1. CrGe₁₅Te₈Se₈ (No. 1): r²SCAN calculated band gap 0.2 eV
2. Na₂Zn₂S₃(010) surface (No. 15): r2SCAN+rVV10 surface energy 0.5 J/m²
3. Ge₃Te₄(011̄8) surface (No. 166): r2SCAN+rVV10 work function 4.6 eV
4. YTiGe (No. 139): r2SCAN+rVV10 magnetic moment 0.6 μB per atom